crystal & case & theory & remark & result \\
\hline
gaseous MoCp2(OH)2⁻ & quartet, rearranged, anion of: bis(cyclopentadienyl)dihydroxomolybdenum & ωB97X-D3(BJ) & a ground state's spin is unsure & zero point energy (ZPE) 5.232 eV \\
the gas-phase dissociative ionization e⁻ + Ru(allyl)2(CO)2 → Ru(allyl)2(CO)⁺ + CO + 2 e⁻ & - & PBE0-D3(BJ)//ωB97X-D3(BJ) & not checked against measurements & thermochemical onset at 0 K 8.54 eV \\
gas-phase ion-pair formation e⁻ + InHEt2 → InEt2⁺ + H⁻ + e⁻ & - & PBE0-D3(BJ)//ωB97X-D3(BJ) & not checked against measurements & thermochemical onset at 0 K 7.91 eV \\
amorphous In-Zn oxide (In:Zn = 2:1) & O atom (bonded to 2 In and 2 Zn at 1.97 to 2.27 Å), defect-free, quenched sample 1 & LAK on r²SCAN geometries & such values missed their lab check; a learned potential made the glass & electric quadrupole coupling constant C_Q of the O-17 nucleus 2.21 MHz \\